LaAl3O6 (C2/c), Sb_Al defect / the study of a defect in HSE06 (with r²SCAN's lattice and size correction) / HSE06 donor ionization energy 3.71 eV / deepest defect transition level measured from the nearer of the VBM and CBM (HSE06) 2.00 eV
Bi4Te3Se3 (R3m), Br on Se's site / a hydrogen-like model (on r²SCAN+rVV10's band mass) (remark: a hydrogen-like estimate) / HSE06 donor ionization energy 0.00 eV / deepest defect transition level measured from the nearer of the VBM and CBM (HSE06) 0.00 eV
In4Sb3As (P-43m), Sn_In defect / a hydrogen-like model (on r²SCAN+rVV10's band mass) (remark: a hydrogen-like estimate) / HSE06 donor ionization energy 0.00 eV / deepest defect transition level measured from the nearer of the VBM and CBM (HSE06) 0.00 eV
CuInSnSe4 (I-4), Al_i defect / a hydrogen-like model (on r²SCAN's band mass) (remark: a hydrogen-like estimate) / HSE06 donor ionization energy 0.01 eV